First-principles data

Crystal	Case	Functional	Remark	Bader atomic charge q(Hf) in the electronic ground state [e]	Bader charge on Hf in the core-hole state, including the charge of the hole [e]
HfO2(-111) (monoclinic, fluorinated, F coverage 18.3 nm⁻²)	surface Hf atom (bonded to 3 O and 4 F, and to F of the adsorbate; 2.1 Å below the adsorbate-free surface's top heavy atom) beside intact adsorbed BF3, surface concentration Γ = 0.76 nm⁻²	r2SCAN on r2SCAN+rVV10 geometries	the surface is metastable, as it has a lower form; a bond of the surface opens	2.74	2.94